First-principles data

- AsPSe3 (P21/c, No. 14): r2SCAN+D4 volume per atom 27 Å^3/atom
- CuNa15Si16O16N16 (P1, No. 1): r2SCAN volume per atom 11 Å^3/atom